Simulation summary

We ran MACE-MPA-0 (machine-learned potential) on Al substituting for Si in Fe5B2Si (Fmmm) (1 in 4) and found that its substitutional energy is 0.8 eV. We ran DFT (PBEsol) on MnGeO3(001) surface (C2/c) (film 7.7 angstroms in thickness) (remark: not the ground state) and found that its workfunction is 4.7 eV. We ran r2SCAN meta-GGA on Al5InN5As (Cm) and found that its volume per atom is 13 Å³/atom. When Br substituting for Cl in a sheet of CdClI (1 in every 12 substituted) is calculated with DFT (PBEsol), the substitutional energy is 0.2 eV. When I substituting for S (site 2 of 2) in YAgS2 (P212121) (1 in 16) is calculated with DFT (PBEsol), the unit-cell parameter a is 4.021 Å, the lattice parameter b is 6.490 Å, the c-axis length is 13.21 Å, the mean distance between the dopant and its 5 nearest neighbours is 3.133 Å and the change in cell volume per atom is 1.582 %. When Li substituting for Mg (site 1 of 2) in Mg2CoWO6 (R3) (1 in 8) is calculated with DFT (PBEsol), the total magnetic moment per cell is 13 μB and the largest local spin magnetic moment μ_spin is 2.633 μB. When Cd4ZnHgS3Te3 (Cm) is calculated with r2SCAN meta-GGA (remark: doubtful: the gap is so narrow that the bands may be inverted), the hole conductivity effective mass (directional harmonic mean) is 0.182 m₀. When ScNi4Au (F-43m) is calculated with SCAN+rVV10, the formation energy from the elements is -0.4 eV/atom. When PbS (Fm-3m) is measured, the electron affinity is 4.6 eV (300 K). When the (010) surface of PbS (P21/m) (8.0 Å film) is calculated with EV93, the CBM depth below vacuum is 2.8 eV. When a (11-20)-cut slab of Rh2CoAl (~8 Å thick, outermost Al replaced by Ni) is calculated with HSE12 (remark: doubtful), the workfunction is 4.5 eV. When Ru2Pt2CuAgAl12 (I4mm) is calculated with r2SCAN meta-GGA (remark: doubtful: the cell and its end members may not have kept one structure), the E_mix (ref. RuPtCuAl6 and RuPtAgAl6, both P4mm) is -0.110 meV atom⁻¹. We ran rVV10+SOC on Gd substituting for Ta in 2H-TaSe2 (P63/mmc) (1 in 8) and found that its D(E) averaged from about 0.4 eV below to about 0.4 eV above EF is 0.553 states/eV per atom, its total magnetic moment per cell is 7.004 μB, its largest local spin magnetic moment μ_spin is 6.725 μB and its magnitude of the largest atomic orbital magnetic moment is 0.027 μB. We ran r2SCAN meta-GGA on a neutral Si vacancy (site 3 of 6) in Si8C7Ge (Pmm2) (64-atom host supercell) and found that its average outward breathing displacement of the defect's nearest neighbours is 0.258 Å and its greatest distance moved by any host atom is 0.286 Å. When Bi substituting for Cd (next to 4 Se) in MgCd4S3Se2 (Cm) (1 in every 12 substituted) is calculated with r2SCAN+rVV10, the total magnetic moment per cell is 1 μB and the largest local spin magnetic moment μ_spin is 0.318 μB. We ran SevenNet-0 (machine-learned potential) on a neutral O interstitial in infinite-layer CaCuO2 (pure-element reservoirs, 32-atom supercell) and found that its ΔEf is 0.9 eV. When Sc4PdNi2Zn (R-3m) is calculated with PET-OMat-S (machine-learned potential), the formation energy from the elements is -0.5 eV/atom.